{"formula": "RbNaHgF6", "sg": "P312, No. 149", "case": "(11-20) slab, t_film = 8.8 Å", "xc": "vdW-DF3-opt1", "remark": "doubtful: the gap is so narrow that the bands may be crossed or inverted", "theoretical bandgap [eV]": 0.14}
{"formula": "BaAgP", "sg": "P63/mmc, No. 194", "case": "(11-20) slab, t_film = 11.1 Å", "xc": "HSE06 hybrid DFT", "mean distance to the closest neighbouring atom [Å]": 2.759, "height difference between the highest and lowest nuclei in the film [Å]": 9.003, "shortest interatomic contact [Å]": 2.452}
{"formula": "Y3In4", "sg": "R-3, No. 148", "case": "V_{In}^{×} (8-fold site), 28-atom supercell, Y-rich conditions", "xc": "MACE-MPA-0 (machine-learned potential)", "E_f [eV]": 0.24}
{"formula": "Ti4SnTe8", "sg": "F-43m, No. 216", "xc": "GGA-PBEsol", "cell volume per atom [A^3/atom]": 27.3}